Computed values

the aqueous oxidation of the Si-H bond of SiH3-H by HO2⁻, 3 further explicit waters, etchant at 1 mol/L, multistep oxidation / r²SCAN-D4/SMD//B3LYP-D4 (remark: this method missed its lab check; the change with temperature is unreliable) / per-bond log10 TST rate (rate in s⁻¹) for 1 M etchant at T = 80 °C: 6.3
C6H6(ads) on Mo(110), slab cell with a surface area of 1.75 nm² / optB88-vdW//rev-vdW-DF2 (remark: not checked against measurements) / E_ads per adsorbate at 0.6 nm⁻² (average, negative = bound): -2.40 eV / E_ads per adsorbate at 1.1 nm⁻² (average, negative = bound): -2.37 eV / E_ads per adsorbate at 1.7 nm⁻² (average, negative = bound): -2.31 eV / E_ads per adsorbate at 2.3 nm⁻² (average, negative = bound): -2.27 eV / E_ads per adsorbate at 2.9 nm⁻² (average, negative = bound): -1.69 eV
gaseous SbCl4, name: antimony tetrachloride / ωB97M-V without VV10//ωB97X-D3(BJ) (remark: not checked against measurements) / isotropic static electronic polarizability: 15.8 Å^3
monoclinic HfO2, P-on-O substitution, P relaxed away from the three-coordinate oxygen site, resembling a vacancy–interstitial complex, +5 charge state, 1×10²⁰ defects per cm³, electron–phonon scattering not included, at 300 K in the relaxation time approximation / HSE06 (partly with r²SCAN force constants) + T-matrix and Boltzmann transport (remark: the same calculation in r2SCAN missed its lab check on dopants that give free carriers; the defect's scattering is probably a little low; the host's anharmonic force constants fit less well than usual) / frequency below which phonons carry 50% of the heat: 1.9 THz / phonon mean free path at 50% cumulative thermal conductivity: 35 nm
amorphous PtAl, melt-quenched / r²SCAN on PBEsol geometries (remark: a learned potential made the glass) / density of states at the Fermi energy N(EF): 0.28 states/(eV atom) / energy above the P213 crystal: 0.224 eV/atom
coherent rutile TiO2/SiO2 multilayer with periodic (100) stacking, 3/1 cation-layer stacking, stress-free P2/m structure, axes of ideal rutile, monodomain, clamped-cell response at 0 K / r²SCAN+rVV10 with PBEsol's Born charges and ε∞ (remark: this method missed its lab check; undoped rutile TiO2 comes out much too soft) / relative permittivity perpendicular to the layers, evaluated between ±1 MV/cm: 47.0 / induced polarization perpendicular to the layers at E = 1 MV/cm: 4.07 μC cm⁻² / stored energy density at an out-of-plane field of 1 MV/cm: 2.03 J/cm³
Sc4BCl6 in Pbam, r2SCAN structure, axes c < a < b / DFT-PBEsol / mean Fermi velocity vF: 2.52 ×10⁵ m/s
8-formula-unit perovskite SrTiO3 cell containing 1 Ga and 1 Nb in place of Ti atoms, lowest-energy configuration found, zero stress, space group P1, pseudocubic axes with a ≤ b ≤ c / DFT-PBEsol (remark: not checked against measurements) / a: 3.894 angstrom / b: 3.894 angstrom / c-axis length: 3.921 angstrom / Vf.u.: 59.45 Å^3 / mean metal–anion–metal bridging angle between octahedra: 170.5 deg